When N_O-Cu_i in corundum (Al2O3) (lowest-energy configuration for each charge state) is calculated with HSE (remark: the supercell may bias an open shell's anisotropy; not checked against measurements), the lowest principal value of the defect elastic dipole, q = +1, Fermi energy at the valence-band maximum (expansion positive) is 9.3 eV, the intermediate principal value of the elastic dipole tensor (positive = expansive) for charge state +1, Fermi level at the VBM is 13.6 eV and the largest principal elastic dipole component, q = +1, Fermi level referenced to and set at the VBM (positive sign for lattice dilation) is 33.2 eV.
We ran DD-r2SCAN on C_Si-H_i in β-Si3N4 in P63/m (lowest-energy configuration for each charge state) (remark: not checked against measurements) and found that its lowest principal value of the defect elastic dipole, q = +1, Fermi energy at the valence-band maximum (expansion positive) is -17.4 eV, its intermediate principal value of the elastic dipole tensor (positive = expansive) for charge state +1, Fermi level at the VBM is -6.8 eV and its largest principal elastic dipole component, q = +1, Fermi level referenced to and set at the VBM (positive sign for lattice dilation) is 7.9 eV.
When Ta_Mo-V_Mo in body-centered cubic Mo (lowest-energy structure on the migration pathway) is calculated with RPBE (remark: a rival form or path lies close; the same calculation in PBEsol missed its lab check), the lowest principal value of the force dipole tensor (positive when it dilates the crystal) is -5.3 eV, the intermediate eigenvalue of the elastic dipole tensor (positive for lattice expansion) is -5.3 eV and the elastic dipole tensor, max. principal value (> 0 for expansion) is -5.1 eV.
When the point defect P_N in wurtzite AlN in P63mc (lowest-energy configuration for each charge state) is calculated with DD-r2SCAN (remark: not checked against measurements), the lowest principal value of the defect elastic dipole, q = +1, Fermi energy at the valence-band maximum (expansion positive) is 18.9 eV, the intermediate principal value of the elastic dipole tensor (positive = expansive) for charge state +1, Fermi level at the VBM is 19.9 eV and the largest principal elastic dipole component, q = +1, Fermi level referenced to and set at the VBM (positive sign for lattice dilation) is 19.9 eV.
We ran HSE on Si_Hf-V_O in monoclinic ZrHfO4 in Pc (ordered alloy, ground-state structure in each charge state) (remark: the supercell may bias an open shell's anisotropy; not checked against measurements) and found that its lowest principal value of the defect elastic dipole, q = -1, Fermi energy at the valence-band maximum (expansion positive) is 0.4 eV, its intermediate principal value of the elastic dipole tensor (positive = expansive) for charge state -1, Fermi level at the VBM is 4.4 eV and its largest principal elastic dipole component, q = -1, Fermi level referenced to and set at the VBM (positive sign for lattice dilation) is 7.2 eV.
When the point defect Co_Si in 4H-SiC in P63mc (lowest-energy configuration for each charge state) is calculated with HSE (remark: not checked against measurements), the P_min (q = 0), lowest principal value of the elastic dipole tensor P_ij (P > 0 for expansion) is -0.9 eV, the median of the three elastic dipole tensor eigenvalues for the defect with charge 0 (positive when the crystal tends to expand) is -0.9 eV and the largest principal value of the elastic dipole tensor in charge state 0 (positive for lattice expansion) is 8.2 eV.
We ran DD-r2SCAN on F_i-O_i in alpha-Ge (lowest-energy configuration for each charge state) and found that its lowest principal value of the defect elastic dipole, q = -1, Fermi energy at the valence-band maximum (expansion positive) is 3.0 eV, its intermediate principal value of the elastic dipole tensor (positive = expansive) for charge state -1, Fermi level at the VBM is 4.1 eV and its largest principal elastic dipole component, q = -1, Fermi level referenced to and set at the VBM (positive sign for lattice dilation) is 15.9 eV.
We ran HSE on the point defect F_O in baddeleyite-type HfO2 (lowest-energy configuration for each charge state) (remark: the supercell may bias an open shell's anisotropy; not checked against measurements) and found that its P_min (q = 0), lowest principal value of the elastic dipole tensor P_ij (P > 0 for expansion) is 0.0 eV, its median of the three elastic dipole tensor eigenvalues for the defect with charge 0 (positive when the crystal tends to expand) is 1.5 eV and its largest principal value of the elastic dipole tensor in charge state 0 (positive for lattice expansion) is 5.0 eV.